Calculated properties

Crystal & Case & Functional & Remark & Electron affinity (from the bulk band edge, polarization's positive face) [eV] & Electron affinity (from the bulk band edge, polarization's negative face) [eV] \\
\hline
free-standing (111) slab of polar orthorhombic (Pca21) HfO2 with 5 cation layers & polar along c, each face carrying 2 H2O per 45 Å² cell, with 1 H⁺ fewer on the positive face and 1 more on the negative face & r2SCAN+rVV10 & not checked against measurements; sensitive to the arrangement of H; the k-mesh can miss a band edge & 1.20 & 1.53 \\